Within scalar-relativistic r2SCAN, an isolated pair of neutral K and Kr atoms (lowest electronic state found, the interaction energy over the bare nuclei's repulsion) (remark: not checked against measurements) is found to have a screening function (0.25 Å apart) of 0.192, a screening function (0.3 Å apart) of 0.150, a screening function (0.35 Å apart) of 0.121, a screening function (0.4 Å apart) of 0.0999, a screening function (0.45 Å apart) of 0.0806 and a screening function (0.5 Å apart) of 0.0649.
Within scalar-relativistic r2SCAN, an isolated Ti⁰–Cr⁰ atom pair (lowest-energy state found, ratio of the interatomic potential to the unscreened nuclear repulsion) (remark: not checked against measurements) is found to have a screening function (0.2 Å apart) of 0.261, a screening function (0.25 Å apart) of 0.203, a screening function (0.3 Å apart) of 0.157, a screening function (0.35 Å apart) of 0.122, a screening function (0.4 Å apart) of 0.0974 and a screening function (0.45 Å apart) of 0.0794.
a single gas-phase pair of neutral Nb atoms (lowest-energy state found, ratio of the interatomic potential to the unscreened nuclear repulsion) was studied in scalar-relativistic r2SCAN (remark: not checked against measurements), where its screening function (0.3 Å apart) equals 0.126, its screening function (0.35 Å apart) equals 0.0993, its screening function (0.4 Å apart) equals 0.0809, its screening function (0.45 Å apart) equals 0.0641, its screening function (0.5 Å apart) equals 0.0510 and its screening function (0.6 Å apart) equals 0.0340.
Within scalar-relativistic r2SCAN, an isolated B⁰–Sc⁰ atom pair (lowest-energy state found, ratio of the interatomic potential to the unscreened nuclear repulsion) (remark: not checked against measurements) is found to have a screening function (1.4 Å apart) of 0.00174, a screening function (1.5 Å apart) of 0.000524, a screening function (1.6 Å apart) of -0.000367 and a screening function (1.8 Å apart) of -0.00228.
Within scalar-relativistic r2SCAN, an isolated Ta⁰–Bi⁰ atom pair (lowest-energy state found, ratio of the interatomic potential to the unscreened nuclear repulsion) (remark: not checked against measurements) is found to have a screening function (1 Å apart) of 0.00405 and a screening function (1.1 Å apart) of 0.00288.
Within scalar-relativistic r2SCAN, an isolated Ge⁰–Sn⁰ atom pair (lowest-energy state found, ratio of the interatomic potential to the unscreened nuclear repulsion) (remark: not checked against measurements) is found to have a screening function (2.2 Å apart) of -0.000202.
Within scalar-relativistic r2SCAN, an isolated Cu⁰–Ga⁰ atom pair (lowest-energy state found, ratio of the interatomic potential to the unscreened nuclear repulsion) (remark: not checked against measurements) is found to have a screening function (0.6 Å apart) of 0.0357, a screening function (0.7 Å apart) of 0.0244, a screening function (0.8 Å apart) of 0.0165, a screening function (0.9 Å apart) of 0.0113, a screening function (1 Å apart) of 0.00750 and a screening function (1.1 Å apart) of 0.00495.
an isolated Be⁰–Rb⁰ atom pair (lowest-energy state found, ratio of the interatomic potential to the unscreened nuclear repulsion) was studied in scalar-relativistic r2SCAN (remark: not checked against measurements), where its screening function (0.35 Å apart) equals 0.153, its screening function (0.4 Å apart) equals 0.127, its screening function (0.45 Å apart) equals 0.104, its screening function (0.5 Å apart) equals 0.0866, its screening function (0.6 Å apart) equals 0.0617 and its screening function (0.7 Å apart) equals 0.0461.